the Σ21 (111) twist grain boundary in rock-salt MgO was studied in DFT (r2SCAN) (remark: from thin grains and few k-points, so it can be tenths of an eV off; the two grains' band edges are offset, which narrows the gap), where its highest occupied level relative to the bulk VBM equals 0.03 eV and its lowest empty level relative to the bottom of the bulk conduction band equals -0.07 eV.